{"formula": "HfTi4Rh5", "sg": "P4/mmm, #123", "xc": "r²SCAN", "interband contribution to ε_2 at 0.5 eV": 86, "interband contribution to ε_2 at 0.75 eV": 43, "interband contribution to ε_2 at 1 eV": 23, "interband contribution to ε_2 at 1.25 eV": 20, "interband contribution to ε_2 at 1.5 eV": 19, "interband contribution to ε_2 at 2 eV": 15}
{"formula": "Y4BiSeS2", "sg": "P2/m", "xc": "r²SCAN", "interband contribution to ε_2 at 3 eV": 7.0, "interband contribution to ε_2 at 5 eV": 6.3}
{"formula": "BaLaCu2Si2", "sg": "P-3m1, #164", "xc": "r²SCAN", "interband contribution to ε_2 at 3 eV": 8.8, "interband contribution to ε_2 at 5 eV": 7.0}
{"formula": "Mg2In3Ga", "sg": "Pmm2, #25", "xc": "r²SCAN", "interband contribution to ε_2 at 0.5 eV": 137, "interband contribution to ε_2 at 0.75 eV": 71, "interband contribution to ε_2 at 1 eV": 35, "interband contribution to ε_2 at 1.25 eV": 27, "interband contribution to ε_2 at 1.5 eV": 19, "interband contribution to ε_2 at 2 eV": 14}
{"formula": "Mn3Fe", "sg": "I4/mmm", "xc": "r²SCAN", "interband contribution to ε_2 at 0.5 eV": 36, "interband contribution to ε_2 at 0.75 eV": 39, "interband contribution to ε_2 at 1 eV": 35, "interband contribution to ε_2 at 1.25 eV": 32, "interband contribution to ε_2 at 1.5 eV": 33, "interband contribution to ε_2 at 2 eV": 25}
{"formula": "HfAsTe", "sg": "Immm, #71", "xc": "r²SCAN", "interband contribution to ε_2 at 3 eV": 11, "interband contribution to ε_2 at 5 eV": 13}
{"formula": "HfRh2P2", "sg": "P-3m1", "xc": "r²SCAN", "interband contribution to ε_2 at 0.5 eV": 56, "interband contribution to ε_2 at 0.75 eV": 29, "interband contribution to ε_2 at 1 eV": 22, "interband contribution to ε_2 at 1.25 eV": 18, "interband contribution to ε_2 at 1.5 eV": 21, "interband contribution to ε_2 at 2 eV": 13}
{"formula": "AgTeSe3", "sg": "C2/m, #12", "xc": "r2SCAN+rVV10", "interband contribution to ε_2 at 0.5 eV": 1.3, "interband contribution to ε_2 at 0.75 eV": 2.0, "interband contribution to ε_2 at 1 eV": 6.0, "interband contribution to ε_2 at 1.25 eV": 9.2, "interband contribution to ε_2 at 1.5 eV": 16, "interband contribution to ε_2 at 2 eV": 31}
{"formula": "Zr10Ge6C", "sg": "P-31m, #162", "xc": "r²SCAN", "interband contribution to ε_2 at 0.5 eV": 58, "interband contribution to ε_2 at 0.75 eV": 28, "interband contribution to ε_2 at 1 eV": 27, "interband contribution to ε_2 at 1.25 eV": 18, "interband contribution to ε_2 at 1.5 eV": 16, "interband contribution to ε_2 at 2 eV": 18}
{"formula": "NbVPd2", "sg": "P4/mmm, #123", "xc": "r²SCAN", "interband contribution to ε_2 at 0.5 eV": 105, "interband contribution to ε_2 at 0.75 eV": 62, "interband contribution to ε_2 at 1 eV": 54, "interband contribution to ε_2 at 1.25 eV": 41, "interband contribution to ε_2 at 1.5 eV": 34, "interband contribution to ε_2 at 2 eV": 24}
{"formula": "LaNbRu2", "sg": "P4/mmm, #123", "xc": "r²SCAN", "interband contribution to ε_2 at 0.5 eV": 33, "interband contribution to ε_2 at 0.75 eV": 46, "interband contribution to ε_2 at 1 eV": 45, "interband contribution to ε_2 at 1.25 eV": 35, "interband contribution to ε_2 at 1.5 eV": 33, "interband contribution to ε_2 at 2 eV": 26}
{"formula": "YCrIn5", "sg": "P4/mmm, #123", "xc": "r²SCAN", "interband contribution to ε_2 at 3 eV": 13, "interband contribution to ε_2 at 5 eV": 6.4}
{"formula": "Ca4AuSnN2", "sg": "Amm2, #38", "xc": "r²SCAN", "interband contribution to ε_2 at 0.5 eV": 0.65, "interband contribution to ε_2 at 0.75 eV": 3.0, "interband contribution to ε_2 at 1 eV": 11, "interband contribution to ε_2 at 1.25 eV": 10, "interband contribution to ε_2 at 1.5 eV": 8.4, "interband contribution to ε_2 at 2 eV": 7.3}
{"formula": "YMg3Rh4", "sg": "P4/mmm, #123", "xc": "r²SCAN", "interband contribution to ε_2 at 3 eV": 9.1, "interband contribution to ε_2 at 5 eV": 6.7}
{"formula": "MgPt2Zn", "sg": "Cmmm, #65", "xc": "r²SCAN", "interband contribution to ε_2 at 0.5 eV": 11, "interband contribution to ε_2 at 0.75 eV": 9.3, "interband contribution to ε_2 at 1 eV": 11, "interband contribution to ε_2 at 1.25 eV": 16, "interband contribution to ε_2 at 1.5 eV": 19, "interband contribution to ε_2 at 2 eV": 15}
{"formula": "Ag3Zn4", "sg": "I4/mmm", "xc": "r²SCAN", "interband contribution to ε_2 at 3 eV": 11, "interband contribution to ε_2 at 5 eV": 2.7}
{"formula": "YMgZn17", "sg": "R3m, #160", "xc": "r²SCAN", "interband contribution to ε_2 at 0.5 eV": 170, "interband contribution to ε_2 at 0.75 eV": 105, "interband contribution to ε_2 at 1 eV": 61, "interband contribution to ε_2 at 1.25 eV": 43, "interband contribution to ε_2 at 1.5 eV": 39, "interband contribution to ε_2 at 2 eV": 36}
{"formula": "Cu4AuSi", "sg": "Imma", "xc": "r²SCAN", "interband contribution to ε_2 at 3 eV": 7.7, "interband contribution to ε_2 at 5 eV": 5.9}
{"formula": "monoclinic Nb6C5", "sg": "C2/m, #12", "xc": "r²SCAN", "interband contribution to ε_2 at 3 eV": 14, "interband contribution to ε_2 at 5 eV": 11}
{"formula": "Mg3Ag7Ga2", "sg": "I4/mmm, #139", "xc": "r²SCAN", "interband contribution to ε_2 at 0.5 eV": 93, "interband contribution to ε_2 at 0.75 eV": 43, "interband contribution to ε_2 at 1 eV": 17, "interband contribution to ε_2 at 1.25 eV": 15, "interband contribution to ε_2 at 1.5 eV": 15, "interband contribution to ε_2 at 2 eV": 14}
{"formula": "MgPdSn", "sg": "P-62m", "xc": "r²SCAN", "interband contribution to ε_2 at 3 eV": 13, "interband contribution to ε_2 at 5 eV": 6.3}
{"formula": "V5Mo2Al", "sg": "I4/mmm", "xc": "r²SCAN", "interband contribution to ε_2 at 0.5 eV": 63, "interband contribution to ε_2 at 0.75 eV": 66, "interband contribution to ε_2 at 1 eV": 71, "interband contribution to ε_2 at 1.25 eV": 44, "interband contribution to ε_2 at 1.5 eV": 37, "interband contribution to ε_2 at 2 eV": 23}
{"formula": "CaYCuGa", "sg": "F-43m, #216", "xc": "r²SCAN", "interband contribution to ε_2 at 0.5 eV": 38, "interband contribution to ε_2 at 0.75 eV": 30, "interband contribution to ε_2 at 1 eV": 23, "interband contribution to ε_2 at 1.25 eV": 13, "interband contribution to ε_2 at 1.5 eV": 8.1, "interband contribution to ε_2 at 2 eV": 13}
{"formula": "NiCuZn", "sg": "I4mm", "xc": "r²SCAN", "interband contribution to ε_2 at 3 eV": 9.9, "interband contribution to ε_2 at 5 eV": 6.9}